Simulation summary

PBEsol gives germanium at the phosphorus position in Al4PAs3 (space group P-4m2) (on 1 of 4 sublattice sites) a calculated largest energy gap near the Fermi level of 0.982 eV and a calculated occupied-unoccupied gap of 0.000 eV.
TM gives RhLa2CaO6 (space group R-3) a density of states N(E) averaged over approximately E_F ± 0.4 eV of 0.418 states/eV per atom, a spin polarization near the Fermi level of -60.09 % and a highest spin magnetic moment among all atomic sites of 0.605 μB.
r2SCAN predicts that Pb4SnS4Se (space group Cm) has an E_f of -0.63 eV atom⁻¹.
r2SCAN+SOC predicts that the (001) surface of Pd5Al2 (space group C2/c) (3.6 Å film) has a calculated band gap E_g of 0.00 eV.
HSE06 predicts that the (100) surface of CaPdAlSi2 (space group I-4m2) (4.1 Å film) has a calculated band gap E_g of 0.00 eV.
LDA gives TaHf2Se3Te3 (space group P3m1) a density of states N(E) averaged over approximately E_F ± 0.4 eV of 0.372 states/eV per atom.
r2SCAN+rVV10 predicts that a (10-10) slab of PbCa2Br6 (space group P-31m) (18.9 Å thick layer) has a surface energy γ of 0.45 J/m².
LDA gives Ruddlesden-Popper SnBa2O4 (space group I4/mmm) (remark: doubtful: it includes the strain energy of another functional's geometry) an E_f of -2.88 eV atom⁻¹.